monoclinic HfO$_2$, F$_{\mathrm{O}}$–Zr$_{\mathrm{Hf}}$, charge +1, on the O site with 3 Hf at 2.04 to 2.14 Å; DFT-r2SCAN; Bader charge of O (one atom 3.1 Å from the defect's centre, the lower in value of 2 sorts there) -1.35 e; Bader charge of O (one atom 3.1 Å from the defect's centre, the higher in value of 2 sorts there) -1.29 e; Bader charge of O (mean over 2 atoms 3.2 Å from the defect's centre) -1.35 e; Bader charge of O (one atom 3.6 Å from the defect's centre) -1.29 e; Bader charge of O (mean over 2 atoms 3.7 Å from the defect's centre) -1.33 e; Bader charge of O (one atom 3.9 Å from the defect's centre) -1.35 e